Computed values

hydroxylated (-111) surface of monoclinic ZrO2 with 4.5 bridging OH groups per nm², surface Zr atom (bonded to 6 O, and to N of the adsorbate; 1.5 Å below the adsorbate-free surface's top heavy atom) beside the adsorbed product of the step O-Hf(NEtMe)3* + H2O → O-Hf(NEtMe)2(OH)* + HNEtMe (earlier: Hf(NEtMe)4 binds at O-H and loses NEtMe as HNEtMe), surface coverage 0.75 nm⁻²; HSE06 ΔSCF on r²SCAN+rVV10 geometries (remark: its lab check passed, but had no case like this; its calibration, in a metal, may not carry over; the product may have lower forms; less sure for a transition metal in a compound); Zr 3d5/2 binding energy (referenced to the vacuum level of the adsorbate-free surface, calibrated to one measured line): 186.09 eV